tetragonal magnesium cyanamide (MgCN2) (space group I-42d) by HSE06@PBE -> computed smallest direct gap 5.650 eV
LiTiRhGe (space group F-43m) by DFT-LDA -> computed smallest direct gap 1.587 eV
monoclinic GaAlBAs3 (space group Cm) by HSE06 hybrid DFT -> computed smallest direct gap 1.744 eV, hole mass (harmonic mean over directions) 0.209 m_e
Zr3GeO8 (space group I-42m), at 4.5 GPa by HSE12 -> computed smallest direct gap 6.568 eV
monoclinic tritin tetroxide (Sn3O4) (space group P21/c), (100) plane strained biaxially by +3% by SG4 -> computed smallest direct gap 2.244 eV
monoclinic C8H20AuF6N4P (space group C2/m), at 2 gigapascals by HSE06+D3 (remark: doubtful: the k-points may have missed a band edge, or a crossing of bands) -> computed smallest direct gap 4.828 eV
tetragonal ordered Mg0.2Cd0.8Se (space group I-4) by HSE06 hybrid DFT -> computed smallest direct gap 1.967 eV
orthorhombic ordered Ge0.5Si0.5O2 (space group Pmmm) by PBE0 -> computed smallest direct gap 5.741 eV
trigonal Ca2SF2 (space group P-3m1) by r2SCAN meta-GGA -> computed smallest direct gap 4.053 eV
rhombohedral potassium niobium oxide, +1.5% [11-20]/[1-100] shear strain by r2SCAN meta-GGA -> computed smallest direct gap 3.625 eV
C5H8F4N2O (space group C2/c), +1.5% biaxial strain in the (001) plane by HSE06+D3(BJ) -> computed smallest direct gap 6.426 eV
B8 beryllium selenide by HISS -> computed smallest direct gap 3.733 eV, hole mass (harmonic mean over directions) 0.369 m_e; vs expt.: BeSe (zincblende, F-43m): smallest direct gap = 5.5 eV (direct gap at zone centre)